r2SCAN run on Sc3In2 (R-3m) finished: principal component of the electric field gradient at the indium site = 11.4 ×10²¹ V/m², EFG asymmetry (In) = 0.00, absolute value of eQV_zz/h at the indium nucleus = 212 MHz, position of the highest-frequency peak in the indium NQR spectrum = 35.4 MHz
r2SCAN run on AlCo2Zn (P4/mmm, no. 123) finished: colour parameter L* = 79, a* value = -1, b* = 5, C*_ab = 5
r2SCAN+U shifted to the HSE06 gap run on Na2NiO6Pu (P21/c, no. 14) finished: refractive index in the long-wavelength limit = 2.82, ion-clamped dielectric constant = 7.97, index of refraction n for 589 nm light = 3.02, long-wavelength Δn = 0.237, Δn at 589 nm = 0.336, threshold energy for direct absorption of 1 per micrometer = 1.42 eV
r2SCAN run on CrLa2N3 (Immm, no. 71) finished: largest on-site spin moment (sphere-integrated) = 2.12 μB
r2SCAN run on IrTi6Zn (Amm2, no. 38) finished: average QTAIM charge of Ti = 0.71 e, average QTAIM charge of Ir = -2.90 e, average QTAIM charge of Zn = -1.36 e
r2SCAN run on Ca2MgSr (P4/mmm, no. 123) finished: N_4d(E_F) of Sr in states/(eV·Sr atom) = 1.07, N_3d(E_F) of Ca in states/(eV·Ca atom) = 0.90
r2SCAN run on CLa2O5 (Ama2, no. 40) finished: average electron effective mass = 1.50 m_e
r2SCAN run on Ag8Al2Zn3 (C2/m, no. 12) finished: unscreened plasma frequency = 5.27 eV, rms electron group velocity at E_F = 8.34 ×10⁵ m/s, electrical resistivity times electron MFP = 15.9 ×10⁻¹⁶ Ω m², minimum plasma frequency = 4.93 eV, plasma frequency along the direction where it is highest = 5.77 eV, ρ × λ (best axis) = 13.8 ×10⁻¹⁶ Ω m²
r2SCAN shifted to the HSE06 gap with spin–orbit coupling run on BiCuPdTe3 (P212121) finished: RI at 589 nm (along a) = 3.91, refractive index n along [010] at λ = 589 nm = 3.77, index of refraction along c at a wavelength of 589 nm = 3.78
r2SCAN run on SrInGa3 (Cmcm) finished: shortest Ga–Ga bond length = 2.46 Å, d_NN(In–Ga) = 2.66 Å, d_NN(Sr–Ga) = 3.36 Å
r2SCAN shifted to the HSE06 gap run on CErHoN2O2 (P3m1, no. 156) (remark: 4f levels left out) finished: threshold energy for direct absorption of 1 per micrometer = 6.07 eV, computed optical absorption onset relative to E_g = 0.85 eV, threshold energy for direct absorption of 10 per micrometer = 6.42 eV, α_direct at λ = 589 nm = 0.00 per μm, theoretical maximum power conversion efficiency of a 0.5 μm thick solar cell from direct absorption = 0.0 %
r2SCAN run on CCe5Ge3 (Pm, no. 6) finished: Ce 5d orbital occupancy per atom = 2.1, Ce 4f orbital occupancy per atom = 1.1, Ce 4f-band center vs. E_F (occupied states) = -0.55 eV, Ge 4s orbital occupancy per atom = 1.4, Ge 4s-band center vs. E_F (occupied states) = -7.80 eV, Ge 4p orbital occupancy per atom = 2.9
r2SCAN+rVV10 shifted to the HSE06 gap run on AsAuBa2 (R3m, no. 160) finished: computed optical absorption onset relative to E_g = 0.12 eV, threshold energy for direct absorption of 10 per micrometer = 1.48 eV, α_direct at λ = 589 nm = 26 per μm, theoretical maximum power conversion efficiency of a 0.5 μm thick solar cell from direct absorption = 28.8 %
r2SCAN run on N6V2Y3 (I4/mmm, no. 139) finished: average atomic basin volume of yttrium from Bader analysis = 12.8 Å^3, average atomic basin volume of vanadium from Bader analysis = 7.5 Å^3, average atomic basin volume of nitrogen from Bader analysis = 13.5 Å^3
r2SCAN+U run on brannerite-type MnO6V2 (C2/m, no. 12) finished: stiffness matrix element C46 = 0.9 GPa
r2SCAN run on Al5Ir3Y2 (Cmc21, no. 36) finished: N_4d(E_F) of Y in states/(eV·Y atom) = 0.56, N_5d(E_F) of Ir in states/(eV·Ir atom) = 0.37, N_3p(E_F) of Al in states/(eV·Al atom) = 0.35